Computed values

adsorbate-free Mo(110) against non-crystalline Si₃N₄ with 4.3 NH₂ and 4.3 NH per square nanometre, initial uptake of tetrakis(dimethylamido)molybdenum after the inhibitor (dimethylamino)trimethylsilane (100 Pa; a layer with a one-molecule gap in each cell wherever it stays), gas-phase precursor at a pressure of 10 Pa by transition-state theory on r2SCAN+rVV10 (no better than guessing on published processes) (remark: this method missed its lab check on sticking probabilities; first steps on ideal surfaces, not a film's selectivity; one patch of a glass that a learned potential made; the reference surface relaxed to a lower form; the slab has a lower form; this approach missed its lab check on selectivity; uptake on Mo(110) may be too high) -> log10 of the ratio of the uptake rate on Mo(110) to that on Si₃N₄ at 150 °C 5.5, log10 of the ratio of the uptake rate on Mo(110) to that on Si₃N₄ at 250 °C 5.7, log10 of the ratio of the uptake rate on Mo(110) to that on Si₃N₄ at 350 °C 5.9